Simulation summary

| compound | space group | theory | computed min. direct gap [eV] |
|---|---|---|---|
| KFeF4 | Cmcm, #63 | r²SCAN+U | 3.63 |
| gehlenite (Ca2Al2SiO7) | - | HSE06 | 6.34 |